Within PW91, CaKCO3F (P-6m2) is found to have a theoretical widest gap near the Fermi level of 4.526 eV and a theoretical gap between filled and empty levels of 4.526 eV.
Within LDA, a phosphorus dopant on an antimony site in Al2AsSb (P-4m2) (on 1 of 8 sublattice sites) (remark: doubtful: it includes the strain energy of another functional's geometry) is found to have a substitution energy of -0.88 eV.
Within PBE, the VHfO4(010) surface (Cmmm) (t_film = 6.7 Å) is found to have a mean distance to the nearest neighbour of 1.918 Å, a distance between the film's outermost nuclei of 5.908 Å and a shortest distance between two atoms of 1.822 Å.
A neutral vacant arsenic site in ZB InAs (32-atom host supercell, As-rich regime) was studied in r2SCAN (remark: doubtful: it includes the strain energy of another functional's geometry), where its formation energy equals 3.31 eV.
Within PW91, the (100) surface of HfO2 (Pca21) (10.5 Å film) is found to have an ionization energy of 6.98 eV.
Within PBE, a 2D form of Lu3LaTe12 is found to have a mean distance to the nearest neighbour of 3.097 Å, a height between the outermost atoms of 9.186 Å, a lattice constant a of 6.131 Å, a mean distance from La to its 9 nearest neighbours of 3.297 Å and a mean distance from Lu to its 9 nearest neighbours of 3.248 Å.
Within PBEsol, TiWO4 (Pmma) is found to have a formation energy of -2.47 eV/atom.
The neutral oxygen interstitial in α-Ge3N4 (28-atom host supercell, N-rich regime) was studied in rSCAN (remark: doubtful: it includes the strain energy of another functional's geometry), where its formation energy equals 1.23 eV.
Within r2SCAN, the fcc Ti(110) surface (t_film = 10.0 Å) is found to have a density of states within about 0.2 eV of the Fermi level of 1.329 states/eV per atom.
Ga2InP3 (Cm) was studied in PBE, where its theoretical widest gap near the Fermi level equals 1.256 eV and its theoretical gap between filled and empty levels equals 1.256 eV.
Within rev-vdW-DF2, the Ca2SeTe(11-20) surface (R3m) (t_film = 9.5 Å) is found to have an electron affinity of 3.09 eV.
A neutral vacant tungsten site in WTaS4 (P-6m2) (pure-element reservoirs, 24-atom supercell) was studied in MACE-MPA-0 (machine-learned potential) (remark: doubtful: it includes the strain energy of another functional's geometry), where its formation energy equals 4.11 eV.
Within r2SCAN, AlSc3N4 (C2/m) is found to have a volume of 10.7 Å³/atom.
the C40 TaSi2(0001) surface (P6_422) (t_film = 4.4 Å) was studied in revPBE (remark: doubtful: it includes the strain energy of another functional's geometry), where its surface energy equals 2.05 J/m2.
Within PBE, an aluminum dopant on a tin site in SnSi2O6 (C2) (on 1 of 4 sublattice sites) is found to have a lattice constant a of 9.368 Å, a lattice constant b of 4.973 Å, a lattice constant c of 5.744 Å, a mean distance from the doped site to its 4 nearest neighbours of 1.758 Å and a change in volume per atom of -0.138 %.
Cr2F5 (C2/c) was studied in LDA, where its theoretical gap between filled and empty levels equals 0.160 eV.